Computed values

DD-PBE0 on HSE06 geometries gives silver on the gallium site (Ag_Ga) in ZB GaAs (charge -1, spin 1/2, about C1 symmetry, nucleus: As with 4 Ga at 2.45 to 2.47 Å, 3.95 Å from the atom with the most spin) (remark: sensitive to the k-mesh; the isotropic part lacks core polarization) a ⁷⁵As isotropic hyperfine coupling constant a_iso of 16.4 MHz and an axial hyperfine interaction parameter b for ⁷⁵As (where A∥ = a + 2b) of 14.9 MHz.